DFT results

## hexagonal Ta2Hf3Sc (P-62m, No. 189)
r2SCAN results
volume: 21.0 Å³/atom